Within rMS-RPBEl, V4Mo3(0001) in R-3m (6.2-Å-thick slab) (remark: doubtful: it includes the strain energy of another functional's geometry) is found to have a surface energy of 3.28 J/m2.

Within HSE, LiHTe(110) in Pmc21 (7.4-Å-thick slab) is found to have a calculated band gap of 3.71 eV.

Zn6S5Te in R3 was studied in r²SCAN, where its lattice constant a equals 6.738 Å and its lattice constant c equals 19.16 Å.

Within HSE12s, MgCN2 (magnesium carbodiimide) in I-42d is found to have a calculated widest gap near the Fermi level of 5.470 eV and a calculated gap between filled and empty levels of 5.470 eV.